One impact of a neutral 25 eV Ar atom on chlorinated monoclinic HfO2(-111), with 2.3 terminal Cl and 6.9 bridging Cl per nm² (incident along the normal, aimed at a point 0.1 Å from the highest Hf atom, on a line that passes 0.10 Å from Hf at the top and 1.27 Å from O 1.5 Å below the top, slab at 0 K, depths below the host's highest atom, negative above it) was studied in r²SCAN molecular dynamics (remark: one trajectory, not a mean), where its projectile nearest-neighbour distance after 36.7 fs equals 1.66 angstrom, its projectile nearest-neighbour distance after 48.8 fs equals 2.46 angstrom, its projectile nearest-neighbour distance after 58.9 fs equals 2.82 angstrom, its projectile nearest-neighbour distance after 68.7 fs equals 3.15 angstrom, its projectile nearest-neighbour distance after 88.2 fs equals 3.71 angstrom and its projectile nearest-neighbour distance after 98 fs equals 4.06 angstrom.